DFT results

Calculations on FeCo6Ga3 (P21/m) (-3% uniaxial strain along [100]) with MACE-MPA-0 (machine-learned potential) yield an energy relative to the unstrained cell of 7.697 meV/atom and a uniaxial stress, positive in tension of -7.004 GPa.
Calculations on monoclinic VNiO₄ (C2/m) (uniaxially strained by +1.5% along [010]) with DFT-PBEsol (remark: doubtful) yield an energy relative to the unstrained cell of 1.695 meV/atom and a uniaxial stress, positive in tension of 3.118 GPa.
Calculations on trigonal Hg₄Cd₂S₃Se₃ (P3m1) ((0001) in-plane biaxial strain of +2.4%) with Stillinger-Weber (force field) yield an energy relative to the unstrained cell of 10.08 meV/atom and a mean in-plane stress, positive in tension of 2.488 GPa.
Calculations on Ti3Fe4Ga (P4/mmm) (+1.5% biaxial strain in the (001) plane) with PET-OMat-S (machine-learned potential) yield an energy relative to the unstrained cell of 6.226 meV/atom and a mean in-plane stress, positive in tension of 5.116 GPa.
With PET-OMAD-S (machine-learned potential), we obtain for tetragonal CuMgRbTe₂ (I-4m2) (uniaxially strained by +2% along [110]) an energy relative to the unstrained cell of 0.999 meV/atom and a uniaxial stress, positive in tension of 0.532 GPa.
Calculations on cubic PbPt₇ (Fm-3m) ((110) plane strained biaxially by +2%, remaining dimensions unchanged) with DFT-PBEsol yield an energy relative to the unstrained cell of 19.00 meV/atom and a mean in-plane stress, positive in tension of 9.140 GPa.
Calculations on tetragonal CdAgY₂ (P4/mmm) ((001) in-plane biaxial strain of +2.4%) with MACE-MPA-0 (machine-learned potential) yield an energy relative to the unstrained cell of 6.574 meV/atom and a mean in-plane stress, positive in tension of 1.759 GPa.
Calculations on SrAg2SeTe (P3m1) (-3% biaxial strain in the (10-10) plane) with rev-vdW-DF2 yield an energy relative to the unstrained cell of 10.33 meV/atom and a mean in-plane stress, positive in tension of -2.043 GPa.
With DFT (LDA), we obtain for monoclinic AuCl₃ (P2₁/c) ((001) in-plane biaxial strain of +2.25%) an energy relative to the unstrained cell of 1.178 meV/atom and a mean in-plane stress, positive in tension of 0.395 GPa.
With DFT-PBEsol, we obtain for Hg2Mg3SSe4 (R3m) (+0.8% uniaxial strain along [0001]) an energy relative to the unstrained cell of 0.294 meV/atom and a uniaxial stress, positive in tension of 0.463 GPa.
With PET-OMAD-S (machine-learned potential), we obtain for orthorhombic NbKS₃ (Amm2) (uniaxially strained by -2.4% along [001]) an energy relative to the unstrained cell of 1.625 meV/atom and a uniaxial stress, positive in tension of -0.960 GPa.
With DFT-PBEsol, we obtain for triclinic Ga₃In₃NP₄As (P1) ((010) plane strained biaxially by +1.5%, remaining dimensions unchanged) an energy relative to the unstrained cell of 5.449 meV/atom and a mean in-plane stress, positive in tension of 2.659 GPa.
With PET-MAD-S 1.6 (machine-learned potential), we obtain for PbZrO3 (Amm2) (+4.5% shear strain between [100] and [010]) an energy relative to the unstrained cell of 6.623 meV/atom and a shear stress of 3.209 GPa.
With DFT-PBEsol, we obtain for Al2B6N5P3 (P3m1) (+2% uniaxial strain along [1-100]) an energy relative to the unstrained cell of 3.416 meV/atom and a uniaxial stress, positive in tension of 5.091 GPa.
Calculations on tetragonal Na₂CsSbSe₄ (I-42m) (+1.6% [100] uniaxial strain, lateral dimensions fixed) with MACE-MPA-0 (machine-learned potential) yield an energy relative to the unstrained cell of 0.856 meV/atom and a uniaxial stress, positive in tension of 0.477 GPa.
With MEAM (force field), we obtain for MnFe2Co2 (Fmm2) (+3.38% shear strain between [010] and [001]) an energy relative to the unstrained cell of 0.882 meV/atom and a shear stress of 0.718 GPa.
With PET-OMat-S (machine-learned potential), we obtain for tetragonal WAg₄O₅ (I4/m) ((001) plane strained biaxially by +2%, remaining dimensions unchanged) an energy relative to the unstrained cell of 3.512 meV/atom and a mean in-plane stress, positive in tension of 1.968 GPa.
Calculations on rhombohedral SnPb₄Se₂Te₃ (R-3m) ((0001) plane strained biaxially by +2.25%, remaining dimensions unchanged) with GFN1-xTB (tight binding) yield an energy relative to the unstrained cell of 17.63 meV/atom and a mean in-plane stress, positive in tension of 4.371 GPa.
With r2SCAN+D3(BJ), we obtain for monoclinic SiH₃F (P2₁/c) (+0.75% shear deformation between [001] and [010]) an energy relative to the unstrained cell of 0.008 meV/atom and a shear stress of 0.027 GPa.
With DFT-r2SCAN, we obtain for monoclinic TaCd₂N₃ (C2/m) (uniaxially strained by +2.4% along [100]) an energy relative to the unstrained cell of 4.593 meV/atom and a uniaxial stress, positive in tension of 4.778 GPa.
Calculations on Fe2CoPt2Ni3 (Pmmm) (-2.25% uniaxial strain along [100]) with MACE-MPA-0 (machine-learned potential) yield an energy relative to the unstrained cell of 3.878 meV/atom and a uniaxial stress, positive in tension of -4.112 GPa.
Calculations on monoclinic TaInO₄ (-3% [100] uniaxial strain, lateral dimensions fixed) with LAK yield an energy relative to the unstrained cell of 10.20 meV/atom and a uniaxial stress, positive in tension of -8.216 GPa.
With DFT-r2SCAN, we obtain for cubic InCaF₆ (Fm-3m) ((001) in-plane biaxial strain of -1.5%) an energy relative to the unstrained cell of 5.217 meV/atom and a mean in-plane stress, positive in tension of -2.357 GPa.
Calculations on SiP2O6F2 (P-3) (-0.75% biaxial strain in the (0001) plane) with rev-vdW-DF2 yield an energy relative to the unstrained cell of 0.694 meV/atom and a mean in-plane stress, positive in tension of -1.016 GPa.